Computed values

According to PBEsol, V3Cr in P4/mmm has a lowest optical phonon frequency at Γ (imaginary shown as negative) of 152.1 cm^-1.
According to r²SCAN, β-cristobalite SiO2 in No. 122 (-1% uniaxial strain along [110]) has a lowest optical phonon frequency at Γ (imaginary shown as negative) of 142.7 cm^-1, a Tr(κ_L)/3 at 300 K of 12.99 W/(m K), a κ_L perpendicular to c at 300 K of 13.41 W/(m K), a lattice thermal conductivity parallel to c (300 K) of 12.15 W/(m K) and a direction-averaged lattice contribution to the thermal conductivity at 300 K with every element isotopically pure of 13.01 W/(m K). In experiments on unstrained SiO2 (amorphous, vitreous silica), the thermal conductivity is 1.4 W/(m K) (298 K). In experiments on unstrained SiO2 (low quartz, P3121), the thermal conductivity is 6 W/(m K) (single crystal, in the basal plane, 298 K). In experiments on unstrained SiO2 (α), the thermal conductivity is 12 W/(m K) (along c, 300 K).
According to r²SCAN, Al5C3N in No. 186 (+1% uniaxial strain along [11-20], other dimensions held) has a lowest optical phonon frequency at Γ (imaginary shown as negative) of 84.40 cm^-1, a direction-averaged optical dielectric constant of 6.512 and a polarization-averaged long-wavelength refractive index of 2.552.
At the PBEsol+D3(BJ) level, SiP in No. 166 (at 1.5 GPa) shows a lowest optical phonon frequency at Γ (imaginary shown as negative) of 101.2 cm^-1.
According to PBEsol, GaInCdSe2Te2 in No. 5 (+1.2% uniaxial strain along [001]) has a lowest optical phonon frequency at Γ (imaginary shown as negative) of 48.16 cm^-1.
At the r²SCAN level, AlPd2 in No. 139 shows a lowest optical phonon frequency at Γ (imaginary shown as negative) of 115.1 cm^-1, a basal-plane resistivity due to electron-phonon scattering at 300 K of 5.185 uOhm cm, a c-axis electron-phonon resistivity at 300 K of 5.147 uOhm cm, a λ_e-ph of 0.210 and a 300 K electron mean free path of 20.43 nm.
At the PET-OMat-S (machine-learned potential) level, WCr3Sb8 in No. 89 (-3.6% biaxial strain in the (110) plane, other dimensions held) shows a lowest optical phonon frequency at Γ (imaginary shown as negative) of 59.49 cm^-1.
At the LDA level, Be3N2 in No. 194 shows a lowest optical phonon frequency at Γ (imaginary shown as negative) of 231.9 cm^-1.
According to SevenNet-l3i5 (machine-learned potential), CaF2 in No. 225 (+2.25% shear strain between [110] and [001]) has a lowest optical phonon frequency at Γ (imaginary shown as negative) of 206.2 cm^-1.
According to HSE06, RhPdO2 in R-3m (-1% uniaxial strain along [11-20]) has a lowest optical phonon frequency at Γ (imaginary shown as negative) of 153.7 cm^-1.
According to PBEsol, TiRh2Al in P4/mmm has a lowest optical phonon frequency at Γ (imaginary shown as negative) of 136.4 cm^-1.
At the rVV10 level, Hf3S5Se in Cm shows a lowest optical phonon frequency at Γ (imaginary shown as negative) of 50.04 cm^-1.
At the WC level, GaAlN2 in P4/mmm (at 12 GPa) shows a lowest optical phonon frequency at Γ (imaginary shown as negative) of 244.0 cm^-1.
At the PET-OMAD-S (machine-learned potential) level, Cd5SSeTe3 in R3m (+1.6% uniaxial strain along [0001], other dimensions held) shows a lowest optical phonon frequency at Γ (imaginary shown as negative) of 20.82 cm^-1.
At the r²SCAN level, HfW in Fd-3m shows a lowest optical phonon frequency at Γ (imaginary shown as negative) of 109.7 cm^-1.
At the SevenNet-l3i5 (machine-learned potential) level, Mo3Al in Cmcm shows a lowest optical phonon frequency at Γ (imaginary shown as negative) of 95.97 cm^-1.
At the r²SCAN level, Cd5Mg2STe6 in No. 160 (+2.4% biaxial strain in the (0001) plane, other dimensions held) shows a lowest optical phonon frequency at Γ (imaginary shown as negative) of 18.15 cm^-1.
According to PET-MAD-S 1.6 (machine-learned potential), PbSi3Ge4 in No. 160 has a lowest optical phonon frequency at Γ (imaginary shown as negative) of 37.10 cm^-1.
According to PBEsol+D3(BJ), Zn3BeTe4 in No. 215 has a lowest optical phonon frequency at Γ (imaginary shown as negative) of 52.32 cm^-1, a direction-averaged optical dielectric constant of 8.595, a polarization-averaged long-wavelength refractive index of 2.932 and a Δn (n_e − n_o) of 0.000.
At the r²SCAN level, BaSrCoNiO6 in F-43m (remark: doubtful) shows a lowest optical phonon frequency at Γ (imaginary shown as negative) of 99.96 cm^-1.
At the r2SCAN+rVV10 level, HfTe2 in No. 186 shows a lowest optical phonon frequency at Γ (imaginary shown as negative) of 16.28 cm^-1.
At the HSE06 level, Hf3MgN4 in No. 221 (+3.6% shear strain between [001] and [110]) shows a lowest optical phonon frequency at Γ (imaginary shown as negative) of 141.5 cm^-1.
According to vdW-DF-C09, P2Te2S in No. 166 has a lowest optical phonon frequency at Γ (imaginary shown as negative) of 66.43 cm^-1.
At the r²SCAN level, Ag4Mg2Sr5Ba in No. 139 shows a lowest optical phonon frequency at Γ (imaginary shown as negative) of 39.79 cm^-1.
According to PET-MAD-S 1.6 (machine-learned potential), Zn5Ca3O8 in No. 156 has a lowest optical phonon frequency at Γ (imaginary shown as negative) of 21.13 cm^-1.
At the MACE-MPA-0 (machine-learned potential) level, VWZrN2 in No. 9 shows a lowest optical phonon frequency at Γ (imaginary shown as negative) of 43.29 cm^-1.
At the r²SCAN level, InB3As4 in No. 8 shows a lowest optical phonon frequency at Γ (imaginary shown as negative) of 49.40 cm^-1.
According to MACE-MPA-0 (machine-learned potential), NbHf2Zr3N6 in No. 156 has a lowest optical phonon frequency at Γ (imaginary shown as negative) of 66.62 cm^-1.
At the rVV10 level, Zr2SnSe3Te3 in No. 8 shows a lowest optical phonon frequency at Γ (imaginary shown as negative) of 34.26 cm^-1.
According to HSE06, L12 Pd3V (+1.5% uniaxial strain along [111]) (remark: not the ground state; doubtful) has a lowest optical phonon frequency at Γ (imaginary shown as negative) of 98.12 cm^-1.
According to PBEsol, Co3Ru3MoTi in No. 99 has a lowest optical phonon frequency at Γ (imaginary shown as negative) of 128.0 cm^-1, a basal-plane resistivity due to electron-phonon scattering at 300 K of 27.19 uOhm cm, a c-axis electron-phonon resistivity at 300 K of 40.03 uOhm cm, a λ_e-ph of 0.670 and a 300 K electron mean free path of 3.286 nm.
According to r²SCAN, ThSrBr6 in No. 148 (on the lattice of SrThCl6) has a lowest optical phonon frequency at Γ (imaginary shown as negative) of 27.93 cm^-1.